DFT results

## Cl-terminated Si$_{0.5}$Ge$_{0.5}$(100)-(2×1) with one Cl per dimer atom, etch step (*Si)GeCl3 → *SiCl + GeCl2(g) (GeCl2 leaving; once the site has reacted with 2 HCl), at the Ge that starts bonded to Cl at 2.15, Cl at 2.15, Cl at 2.15 and Si at 2.43 Å, whose 2.15 Å bond breaks, whose 2.43 Å bond breaks, 1.22 nm² cell
r2SCAN+rVV10 results
remark: includes the strain of a crowded layer; its k-points omit Γ, so the gap may be too wide; may include the relief of strain in an etched pit; one random arrangement of the alloy
calculated E$_{LUMO}$ − E$_{HOMO}$ of the reacted thin slab (surface states counted, any gas product removed): 1.61 eV

## α-cristobalite SiO2(101) with 4.9 single silanols per nm², reaction O-H* + SiF4 → O-SiF3* + HF (first ligand exchange), 1.63 nm² cell
HSE06-D3(BJ)//r2SCAN+rVV10 results
calculated electronic gap of the thin slab model with its surface states prior to the reaction step: 7.75 eV
highest occupied level of the slab relative to the vacuum level before the reaction: -9.19 eV
slab LUMO energy relative to vacuum before the reaction step: -1.44 eV
calculated thin-slab band gap including surface states at the transition state: 7.76 eV
calculated electronic gap of the thin slab model with its surface states following the reaction and release of any volatile product: 7.57 eV
E$_{HOMO}$ − E$_{vac}$ of the slab after the reaction step with any gaseous product removed: -9.08 eV